Computed values

When a defect pair of Zn on the Sn site and Sb on the Sn site (ZnSn–SbSn) in rutile stannic oxide in P42/mnm (charge +1, spin 1, about C1 symmetry, nucleus: Sb with 6 O at 1.94 to 2.03 Å, part of the defect, 4.97 Å from the atom with the most spin) is calculated with HSE06 hybrid DFT, the quadrupole coupling eQVzz/h of ¹²¹Sb is -91.0 MHz, the field-gradient asymmetry η is 0.80 and the net spin on the atom (in its Voronoi cell) is 0.000 electrons.